r2SCAN ΔSCF on r2SCAN+rVV10 geometries predicts that a surface O atom (bonded to H and Hf, and to In of the adsorbate; level with the adsorbate-free surface's top heavy atom) beside the adsorbed product of the step O-H* + InMe3 → O-InMe2* + CH4 on hydroxylated m-HfO₂(1̄11) with 2.3 terminal OH, 2.3 bridging OH and 2.3 H₂O per nm² (coverage 0.76 per nm²) (remark: its lab check passed, but had no case like this; the product may have lower forms) has an O 1s binding energy (referenced to the vacuum level of the adsorbate-free surface, calibrated to one measured line) of 536.15 eV, an O 1s binding energy shift relative to the substrate peak of 1.41 eV, an initial-state O 1s chemical shift referenced to the substrate signal of 0.41 eV and a core-hole screening contribution to the O 1s BE shift relative to the substrate signal of 1.00 eV.